Calculated properties

GGA-PBEsol gives LiAgIn₂Se₄ (I-4, #82) a formation energy from the elements of -0.61 eV atom⁻¹.
LAK predicts that Cs2CuPbF6 (Fm-3m) (remark: doubtful: it includes the strain energy of another functional's geometry) has a formation energy from the elements of -2.68 eV atom⁻¹.